First-principles data

At the SCAN level, the layered hexagonal AlN (0001) surface (film thickness 10.5 Å) (remark: doubtful: it includes the strain energy of another functional's geometry) shows a surface energy γ of 0.99 J m-2. According to PET-OMat-S (machine-learned potential), a neutral Sn vacancy defect (Vac_Sn) (site 3 of 3) in Sn₃Si₇ (Cm) (supercell size: 30 atoms, chemical potential limit: Sn-rich) has a defect formation enthalpy ΔH_f of 2.58 eV. According to RPBE, a neutral As vacancy in chalcopyrite BeSnAs2 (I-42d) (32-atom cell) (remark: doubtful: the moment doesn't fit the electron count, so bands are partly filled on this k-mesh) has a total magnetization of the cell of 0.782 μB and a maximum site-projected spin moment of 0.101 μB. At the HSEsol level, the zincblende CuCl (110) surface (film thickness 9.6 Å) (remark: doubtful: the cells may differ in a second way, such as a distortion that only some of them made, so their differences needn't come from the stated change) shows a calculated band gap of 2.66 eV. When bulk CuCl (γ, F-43m) is measured, the band gap is 3.39 eV. According to DFT (LDA), Al-site Pb (Pb_Al) (site 1 of 2) in AlGaInAs₃ (Pm) (site fraction 1/4) (remark: doubtful: it includes the strain energy of another functional's geometry) has a substitution energy E_sub of 1.71 eV. At the DFT (LDA) level, a neutral S vacancy defect (Vac_S) (site 4 of 4) in MoW₃S₄Te₄ (Pm) (24-atom supercell, elemental reference states) (remark: doubtful: it includes the strain energy of another functional's geometry) shows a defect formation enthalpy ΔH_f of 2.68 eV. According to DFT-PBEsol, TiZrN₂ (P4/mmm) has a near-Fermi-level density of states (DOS, window half-width ≈ 0.4 eV) of 0.400 states/eV per atom. At the MACE-MPA-0 (machine-learned potential) level, the Ni₂HfSi₂ (100) surface (I4/mmm) (film thickness 5.6 Å) shows a surface energy γ of 2.07 J m-2.